When Ag8Zn3In2 (space group P2/m) is calculated with DFT (r2SCAN), the worst-axis ρ0λ is 14.8 ×10⁻¹⁶ Ω m².

When Au₅Pd₆Mn (space group Cmmm, No. 65) is calculated with DFT (r2SCAN), the ΔHf is -0.21 eV per atom.

We ran r²SCAN + spin-orbit coupling on C12H12FN5O3 (space group P-1) and found that its electronic band gap at the r2SCAN+SOC level is 3.70 eV.

When Al₃AuCa₃ (space group C2/m, No. 12) is calculated with DFT (r2SCAN), the 3d-projected local density of states at the Fermi level per eV per calcium atom is 0.49, the 5d-projected local density of states at the Fermi level per eV per gold atom is 0.088 and the 3p-projected local density of states at the Fermi level per eV per aluminum atom is 0.79.